Computed values

r2SCAN gives the (011) surface of Na3GeTe3 in P21/c a surface energy σ of 0.22 J m-2.